Computed values

Q: What does transition-state theory on ωB97M-V//r2SCAN+rVV10 give for the etch step (*O)4Si + HF(g) → (*O)3SiF + *OH (HF breaking the Si-O back bond) on bare α-quartz SiO2(0001), closed by siloxane bridges (1.44 nm² cell) (remark: r2SCAN+rVV10 missed its lab check on barriers; a higher saddle may lie on the way)?
A: The log10(rate/s⁻¹) per free site, from the gas at 1 Torr and 25 °C is -24.6, the log10(rate/s⁻¹) per free site, from the gas at 1 Torr and 250 °C is -13.2, the log10(rate/s⁻¹) per free site, from the gas at 1 Torr and 600 °C is -7.0, the log10 of the first-order rate constant in s⁻¹ for reaction of the adsorbed reactant at 25 °C is -18.8 and the log10 of the first-order rate constant in s⁻¹ for reaction of the adsorbed reactant at 250 °C is -6.1.

Q: What does transition-state theory on HSE06-D3(BJ)//r2SCAN+rVV10 give for the etch step (*Si)GeH2(OH) + H2O(g) → *SiH + GeH2(OH)2(g) (H2O breaking the last Ge-Si back bond) on Si(111):H (1 H per top Si) (1.15 nm² cell) (remark: r2SCAN+rVV10 missed its lab check on barriers; the reference surface relaxed to a lower form)?
A: The log10(r/s⁻¹) for barrier crossing per vacant site from the gas at 1 Torr and 25 °C is -22.4, the log10(r/s⁻¹) for barrier crossing per vacant site from the gas at 1 Torr and 250 °C is -11.8, the log10(r/s⁻¹) for barrier crossing per vacant site from the gas at 1 Torr and 600 °C is -6.1, the base-10 logarithm of the first-order rate constant in s⁻¹ for reaction of the adsorbed reactant at 25 °C is -18.0, the base-10 logarithm of the first-order rate constant in s⁻¹ for reaction of the adsorbed reactant at 250 °C is -5.4 and the base-10 logarithm of the first-order rate constant in s⁻¹ for reaction of the adsorbed reactant at 600 °C is 1.2.

Q: What does transition-state theory on HSE06-D3(BJ)//r2SCAN+rVV10 with a CCSD(T) cluster correction give for the etch step (*Si)2Ge(OH)2 + H2O(g) → (*Si)Ge(OH)3 + *SiH (H2O breaking the Ge-Si back bond; once the site has reacted with 1 H2O) on hydrogen-passivated Si$_{0.5}$Ge$_{0.5}$(100)-2×1 surface with a single H bonded to every dimer atom (at the Ge that starts bonded to O at 1.79, O at 1.80, Si at 2.40 and Si at 2.41 Å, whose 2.41 Å bond breaks, 1.22 nm² cell) (remark: r2SCAN+rVV10 missed its lab check on barriers; one random arrangement of the alloy)?
A: The log10(r/s⁻¹) for barrier crossing per vacant site from the gas at 1 Torr and 25 °C is -22.9, the log10(r/s⁻¹) for barrier crossing per vacant site from the gas at 1 Torr and 250 °C is -12.4, the log10(r/s⁻¹) for barrier crossing per vacant site from the gas at 1 Torr and 600 °C is -6.6, the base-10 logarithm of the first-order rate constant in s⁻¹ for reaction of the adsorbed reactant at 25 °C is -18.8, the base-10 logarithm of the first-order rate constant in s⁻¹ for reaction of the adsorbed reactant at 250 °C is -5.6 and the base-10 logarithm of the first-order rate constant in s⁻¹ for reaction of the adsorbed reactant at 600 °C is 1.5.